Computed values

crystal	system	functional	remark	harmonic wavenumber [cm-1]
adsorbate-free Si(001)-(2x1)	band of the C-Si stretch of SiH3 bonded to C (mixed with the skeletal bend at C bonded to four Si; one mode per cell) at the reacting site after the step SiH4(g) → SiH3* + H* (at the two atoms of one dimer (bare Si and bare C)), cell area 2.4 nm²	rev-vdW-DF2	another conformer than in r2SCAN+rVV10; the product may have lower forms	723
m-zirconia	hafnium-silicon pair (Hf_Zr–Si_Zr), charge 0, C1 symmetry, local vibrational mode: the 3rd highest of 3	PBEsol at r2SCAN's lattice	its lab check passed, but had no case like this; the structure may be metastable in r2SCAN; may lie within the host's longitudinal optical band	804